Simulation summary

| compound | space group | system | method | remark | result |
|---|---|---|---|---|---|
| Mg2FeCo3 | R-3m, rhombohedral | Ga substituting for Co, sublattice concentration 1/12 | PBEsol | - | density of states N(E) averaged over approximately EF ± 0.4 eV 1.024 states/eV per atom; electron spin polarization in an energy window around EF -39.77 %; maximum local spin moment 2.289 μB |
| Ti6NO2 | P-31m | - | r2SCAN | - | density of states N(E) averaged over approximately EF ± 0.4 eV 0.629 states/eV per atom |
| Pb3Sn2S3Se2 | Cm, monoclinic | I substituting for Se (next to 6 Pb), sublattice concentration 1/6 | HSE06 | doubtful: the cells may differ in a second way, such as a distortion that only some of them made, so their differences needn't come from the stated change | theoretical largest energy gap near the Fermi level 0.337 eV; theoretical energy gap between occupied and unoccupied states 0.000 eV |
| EuCu2Si2(100) surface | I4/mmm, tetragonal | 4.0 Å thick film | PBEsol | - | density of states N(E) averaged over approximately EF ± 0.2 eV 1.375 states/eV per atom; electron spin polarization in an energy window around EF 56.21 %; maximum local spin moment 6.586 μB |